## bare RuAl(110) surface, O atom (bonded to C, and to Ru of the surface; one of 3 alike) of intact adsorbed Mo(CO)6, coverage 1.00 per nm²
r2SCAN ΔSCF on r2SCAN+rVV10 geometries results
remark: not checked against measurements; at best metastable, as a reacted form is lower
O 1s XPS chemical shift (work function of the adsorbate-free surface added) from O bound to C in gas-phase molybdenum hexacarbonyl: -4.01 eV
initial-state part of the O 1s shift (relative to O bonded to C in gaseous hexacarbonylmolybdenum, after adding the adsorbate-free surface's work function): -1.09 eV
final-state (screening) part of the O 1s shift (relative to O bonded to C in gaseous hexacarbonylmolybdenum, after adding the adsorbate-free surface's work function): -2.92 eV

## cuprite Cu2O, Bi(Cu) center
HSE06 results
remark: a charge may not be stable
highest thermodynamically stable charge state: 2 e
lowest value of q among the stable charge states: -1 e

## isolated slab with 5 metal-atom layers built from bulk P42/nmc ZrO2 in the (101) orientation, indexed on a 3.6 × 3.6 × 5.2 Å cell, with 1 NH3 taken up on each face per 45 Å² cell
PBEsol on r2SCAN+rVV10 geometries results
remark: not checked against measurements; sensitive to the arrangement of H
abs(E_vac(top face) − E_vac(bottom face)): 0.01 eV

## Al (Fm-3m, #225), suspended 1.27 nm diameter [100]-oriented nanowire, 32 atoms per repeat
r²SCAN results
remark: this method missed its lab check on elements' work functions
Φ: 4.29 eV

## elementary step Si3H8* → SiH3SiH2* + SiH3* over the Si termination of C49-TiSi2(021) indexed with a < c < b
RPBE//rev-vdW-DF2 results
remark: further bonds break past the saddle
transition-state energy relative to the gas-phase reactant: 0.43 eV

## clean Pt(111) surface, one impact of a neutral 14.3 eV Xe atom, incident at 45° from the normal, on a line that passes 1.30 Å from Pt at the top and 0.93 Å from Pt at the top, slab at 0 K, depths below the host's highest atom, negative above it
r2SCAN molecular dynamics results
remark: one trajectory, not a mean
PE gain (t = 89.9 fs): 5.50 eV
PE gain (t = 131.4 fs): 4.51 eV
PE gain (t = 171.6 fs): 3.72 eV
PE gain (t = 229.9 fs): 4.35 eV
PE gain (t = 268.9 fs): 3.54 eV
PE gain (t = 309.7 fs): 2.70 eV

## potassium–xenon neutral-atom pair in isolation, lowest electronic state found, relative to the separate atoms
scalar-relativistic PBE0 results
remark: not checked against measurements
V(r = 0.6 Å): 1033.4 eV
V(r = 0.7 Å): 626.4 eV
V(r = 0.8 Å): 407.9 eV
V(r = 0.9 Å): 277.8 eV
V(r = 1 Å): 194.8 eV
V(r = 1.1 Å): 137.6 eV

## Si (Fd-3m) doped with 1.56 at.% substitutional B (7.7×10²⁰ cm⁻³), periodic array of neutral dopants, at the undoped r2SCAN lattice, no spin-orbit coupling
LAK on r2SCAN geometries results
remark: not checked against measurements
impurity scattering potential for holes (rms matrix element times cell volume) at q = 0.58 Å⁻¹ and 0.29 eV from the valence band edge: 31 eV Å³

## In-doped SiGe (F-43m, 7.3×10²⁰ cm⁻³, 3.12% of Ge sites substituted), ordered alloy, periodic array of neutral dopants, at the undoped r2SCAN lattice, no spin-orbit coupling
HSE06 on r2SCAN geometries results
remark: this method missed its lab check
optical m* for p-type carriers: 0.326 m_e
bare plasma frequency ω_p: 1.76 eV

## c-Si, (Ga(Si) + Fe(i)) complex, charge 0, spin 3/2, about C3v symmetry, nucleus: Ga with 4 Si at 2.33 to 2.44 Å and 1 Fe at 2.49 Å, part of the defect, 2.49 Å from the atom with the most spin
r2SCAN on HSE06 geometries results
∫(ρ↑ − ρ↓) dV over the atom's Voronoi cell: 0.043 electrons

## In in place of one Si atom in the top plane of the Si-terminated PtSi(011) surface, axes b < a < c
BEEF-vdW on rescaled rev-vdW-DF2 geometries results
remark: the same calculation in rev-vdW-DF2 missed its lab check on pure metals
substitution energy of In for Si (In referenced to gas-phase InH3 minus 3/2 H2, Si to solid Si): -2.49 eV
solute segregation energy (zero at the corresponding site 5.1 Å deep, negative where this site is more stable): -1.15 eV

## *MoF4 → *MoF3 + *F over Mo(110)
optB88-vdW//rev-vdW-DF2 results
remark: this method puts whole depositions too far uphill
reaction energy with each species adsorbed separately: -0.10 eV

## amorphous InGaZnO4 (cooled at 270 K/ps)
r²SCAN results
remark: a learned potential made the glass
percentage of O atoms with coordination number 2: 0 %
percentage of O atoms with coordination number 3: 51 %
percentage of O atoms with coordination number 4: 48 %
percentage of O atoms with coordination number 5: 1 %

## Ru(0001), with a quarter layer of O in hcp hollows (2×2), C atom (in C9H9O3Ru; bonded to 2 H and C, and to Ru of the surface) of the adsorbed product of the step Ru(dmbd)(CO)3 → C9H9O3Ru* + H* (Ru(dmbd)(CO)3 dissociates at a C-H bond of one of the diene's methyls; dmbd = 2,3-dimethylbutadiene), coverage 0.99 per nm²
PBEsol ΔSCF on r2SCAN+rVV10 geometries results
remark: not checked against measurements; the product may have lower forms
core-level C 1s binding-energy shift (relative to C bonded to 2 H, C and Ru in gaseous Ru(dmbd)(CO)3, after adding the adsorbate-free surface's work function): -1.39 eV

## 4H-SiC (P63mc), interstitial C, in its lowest form at each charge
r²SCAN results
remark: the spin is unsure; not checked against measurements
relaxation volume of the defect with charge 0: 13.4 Å³
slope of the defect formation energy versus biaxial strain in the (001) plane (tensile positive) for charge state 0: -365 meV/%
strain derivative of the defect formation energy for uniaxial stress along [100] (tensile strain positive), charge state 0, minimum over defect orientations: -198 meV/%
strain sensitivity of the defect formation energy under [100] uniaxial tensile stress, signed maximum over orientations (q = 0): -41 meV/%

## silicon replacing aluminum paired with carbon replacing nitrogen at the 180-degree domain wall on (21-30) in wurtzite AlN, an IDB* with a kink every 2½ cells, whose step moves those kinks, charge 0, defect at (0.333, 0.667, 0) and (0.333, 0.667, -0.5) of the non-polar parent's cell, one defect per 82 Å² of wall
LDA on r2SCAN+rVV10 geometries results
remark: not checked against measurements
ΔE‡ of the domain-wall step through the defect, easier direction: 0.440 eV
ΔE‡ of the domain-wall step through the defect, harder direction: 1.120 eV
overall DW propagation barrier across the defect site (easier direction): 1.148 eV
largest overall uphill energy for the domain wall to get past the defect, harder of the two directions: 1.931 eV
clean-wall barrier for an equal wall area: 0.976 eV

## polar orthorhombic (Pca21) HfO2 with Zr on 25% of the cation sites, with the dopants filling adjacent cation planes in turn, normal to the polar phase's b axis, stress-free, Hf24Zr8O64 cell, lowest unconstrained path found for polarization reversal in 32 formula units
r2SCAN+rVV10 results
remark: not checked against measurements
barrier height for polarization switching: 62.0 meV per formula unit

## rhodium–palladium neutral-atom pair in isolation, lowest electronic state found, head-on collision, by centre-of-mass energy
scalar-relativistic PBE0 results
remark: not checked against measurements
distance of closest approach r_0 at E = 1000 eV: 0.695 Å
distance of closest approach r_0 at E = 3000 eV: 0.4978 Å

## amorphous SiO2 with 4.1 OH per nm², band of the scissor of CH2 bonded to two C (mixed with the antisymmetric deformation of CH3 bonded to C; one mode per cell) at the reacting site after the step O-H* + Si(nPr)Cl3 → O-Si(nPr)Cl2* + HCl, 1.5 nm² cell
r2SCAN+rVV10 results
remark: such values missed their lab check in r2SCAN+rVV10; one small patch, and a learned potential made the glass; the product may have lower forms
harmonic frequency: 1477 cm-1

## reaction IrCp(CO)* → Ir(CO)* + (Cp)* on Si-terminated IrSi(011) (axes b < a < c)
rev-vdW-DF2 results
remark: this method missed its lab check
barrier height from the adsorbed reactant to the transition state: 0.36 eV

## SrSn3 (R-3m, #166), r2SCAN structure
r2SCAN + spin-orbit coupling + Boltzmann transport with a constant relaxation time results
remark: the same calculation in r2SCAN missed its lab check on Hall coefficients for a constant mean free path
normal Hall coefficient at 295 K (low field along a, negative for n-type conduction): 8.95 ×10⁻¹⁰ m³/C
normal Hall coefficient at 295 K in a weak magnetic field parallel to c (negative for n-type conduction): 7.23 ×10⁻¹⁰ m³/C
ordinary R_H at 295 K (low-field limit, directional average, negative if electron-like): 8.38 ×10⁻¹⁰ m³/C

## MoPt2-type WPt2, r2SCAN structure, axes a < b < c
HSE06 + Boltzmann transport with a constant mean free path results
remark: not checked against measurements
transverse Lorentz-force magnetoresistance Δρ/ρ (mean over three axes, B × MFP = 100 T nm): 0.63 %
transverse Lorentz-force magnetoresistance Δρ/ρ (mean over three axes, B × MFP = 1000 T nm): 23 %
longitudinal orbital MR (three-axis average, field × mean free path = 100 T nm): 0.41 %
longitudinal orbital MR (three-axis average, field × mean free path = 1000 T nm): 14 %

## wz-GaN:Mg,Hf with 8.33% Mg and 8.33% Hf as percentages of all cation sites, stress-free, one quasi-random Ga40Mg4Hf4N48 cell, single domain
LDA results
remark: not checked against measurements
piezoelectric modulus e33: 1.30 C/m2
piezoelectric modulus e31: -0.53 C/m2
piezoelectric modulus e15: -0.31 C/m2
effective piezoelectric stress coefficient e31,f of a clamped film: -0.97 C/m2

## [Pt(C2H3N3)(OH)(H2O)2]⁺ in aqueous solution, square planar, singlet, ligand bound by 1 ring N, protonated at ring N; ligand, in any protonation state: 1,2,4-triazole
B3LYP-D4/C-PCM with no outer waters results
Pt–N(ring) bond length: 1.990 Å
Pt–O(hydroxide) bond distance: 1.977 Å
d_min(Pt–OH2): 2.086 Å
maximum Pt–O(water) bond length: 2.109 Å